Calculated properties

Formula & Symmetry & System & Theory & Remark & Result \\
\hline
Ag2 Sc3 & #139 & - & HISS & - & DOS within ~0.2 eV of EF 0.551 states/eV per atom \\
In2 Sn2 Te5 & #164 & P-3m1 order with 29% unlike pairs & r²SCAN+rVV10 & - & average volume per atom 31.8 Å³/atom \\
BaIrGeO6 & P312 & +2% biaxial strain in the (0001) plane & r²SCAN & doubtful & energy difference ΔE with respect to the unstrained lattice 8.901 meV per atom \\
Al1 K1 Se2 & #122 & - & GGA-PBEsol & - & Debye temperature derived from elastic moduli 162.8 K \\